DFT results

We ran DFT-PBEsol on ScHf₂Fe₉ (No. 166) (under biaxial strain of +1.5% in the (0001) plane) and found that its total magnetic moment per atom is 1.12 μ_B/atom.
When copper(II) aluminate spinel (-0.5% strain applied along the [001] axis) is calculated with MVS, the total magnetic moment per atom is 0.14 μ_B/atom.
We ran DFT-PBEsol on LaMnSbO₆ (No. 149) (under biaxial strain of -2% in the (0001) plane) and found that its total magnetic moment per atom is 0.33 μ_B/atom.
When V₂SSe₃ (No. 25) (using the Mo₂SSe₃ cell parameters) is calculated with rev-vdW-DF2, the total magnetic moment per atom is 0.31 μ_B/atom.
We ran MS0 on Ta₂CrS₆ (No. 162) and found that its total magnetic moment per atom is 0.22 μ_B/atom.
When GdO₂ (No. 225) is calculated with MVS, the total magnetic moment per atom is 2.00 μ_B/atom.
When FePd3B4 (Pmm2) (spins 120° spiral) is calculated with DFT-PBEsol, the total magnetic moment per atom is 0.00 μ_B/atom.
We ran MS0 on MnFe₂Co₄Pt₂ (No. 156) and found that its total magnetic moment per atom is 1.88 μ_B/atom.
We ran DFT-PBEsol on VCu₆In (No. 123) (remark: not the ground state) and found that its total magnetic moment per atom is 0.21 μ_B/atom.
We ran hybrid DFT (HSE06) on ferrous selenide (No. 194) (remark: not the ground state) and found that its total magnetic moment per atom is 1.62 μ_B/atom.
When NpP (Fm-3m) is calculated with OFR2, the total magnetic moment per atom is 1.85 μ_B/atom.
We ran PBEsol+SOC on LuCo₂Ni (No. 123) and found that its total magnetic moment per atom is 0.63 μ_B/atom.
When BiVSe₄ (No. 12) is calculated with r2SCAN+D3(BJ), the total magnetic moment per atom is 0.14 μ_B/atom.
We ran hybrid DFT (HSE06) on MoCo₇ (No. 187) and found that its total magnetic moment per atom is 1.74 μ_B/atom.
When Mn2CuGa (P4/mmm) is calculated with WC, the total magnetic moment per atom is 1.35 μ_B/atom.
We ran DFT-PBEsol on Sr2CuF6 (Cmce) and found that its total magnetic moment per atom is 0.11 μ_B/atom.
We ran DFT (r2SCAN) on MnPt₂Co₃ (No. 12) (+1.5% strain applied along the [010] axis) and found that its total magnetic moment per atom is 1.76 μ_B/atom.
When Mg2VO3 (Immm) (+2% uniaxial strain along [010]) is calculated with PBEsol+U, the total magnetic moment per atom is 0.00 μ_B/atom.
When Co₄CuRuAl₂ (No. 65) is calculated with DFT (LDA), the total magnetic moment per atom is 0.32 μ_B/atom.
When Pr₃Sn (No. 221) is calculated with PBEsol+SOC, the total magnetic moment per atom is 1.96 μ_B/atom.
When MnIr₃Al₂ (No. 164) (under an applied pressure of 20 GPa) is calculated with mBEEF, the total magnetic moment per atom is 0.68 μ_B/atom.
When TiMnRh₂ (No. 123) is calculated with LDA (VWN) (remark: not the ground state), the total magnetic moment per atom is 0.98 μ_B/atom.
When Gd₉ZnGa₂ (No. 65) is calculated with HISS, the total magnetic moment per atom is 6.06 μ_B/atom.
When copper(II) metasilicate (No. 51) (under biaxial strain of -0.8% in the (001) plane) is calculated with r2SCAN+D3(BJ) (remark: not the ground state), the total magnetic moment per atom is 0.20 μ_B/atom.
When TbMnSb₂ (No. 129) is calculated with HISS, the total magnetic moment per atom is 1.64 μ_B/atom.
We ran WC on Pu2O2S (P-3m1) (+0.8% uniaxial strain along [0001]) and found that its total magnetic moment per atom is 2.00 μ_B/atom.
When MnC₁₈N₅H₁₆O₄ (No. 2) (+1.5% strain applied along the [001] axis) is calculated with LDA+U, the total magnetic moment per atom is 0.09 μ_B/atom.
When Ni₂MnGa (No. 139) (under an applied pressure of 5 GPa) is calculated with DFT-PBEsol, the total magnetic moment per atom is 0.99 μ_B/atom. In the lab, Ni2MnGa (Fm-3m) at ambient pressure shows a saturation moment per atom of 1.04 μB.
When TiGe (P-6m2) (on the lattice of SnGe) is calculated with rSCAN, the total magnetic moment per atom is 0.64 μ_B/atom.
We ran DFT-PBEsol on FeRh7 (I4/mmm) and found that its total magnetic moment per atom is 0.35 μ_B/atom.
When Ti6Co5Ir (Immm) is calculated with hybrid DFT (HSE06), the total magnetic moment per atom is 0.45 μ_B/atom.
We ran DFT (r2SCAN) on Hf4FeAl2O (P-3m1) and found that its total magnetic moment per atom is 0.18 μ_B/atom.